Simulation summary

Pb4MgTe2SSe2 (I4mm, #107) by GW (G₀W₀@r2SCAN) => calculated bandgap 0.87 eV
Pt2PdIn4 (R-3m) by PBEsol => lowest optical-branch frequency at the BZ center (negative for an imaginary mode) 63.64 cm^-1
HfAg3S4 (P-43m, #215) by r²SCAN => unit-cell parameter a 6.109 Å
TiPtAuCu(100) slab (I-4m2, #119), 7.8 Å thick by r2SCAN+SOC => work function 5.04 eV
Sr2AgO2Br (R-3m, #166) by HSE06 => unit-cell parameter a 4.005 Å, unit-cell edge length c 30.17 Å, density 4.694 g/cm3, average nearest-neighbour interatomic distance 2.368 Å, minimum distance between any two atoms 2.038 Å
UCuGa(11-20) slab (P6_3/mmc, #194), 9.1 Å thick by LDA => calculated bandgap 0.00 eV
BaBi3 (Pm-3m, #221) by rev-vdW-DF2 => calculated bandgap 0.00 eV
TiNb2Ga3 (P2/m, #10) by HSE06 => average volume per atom 16.0 A^3/atom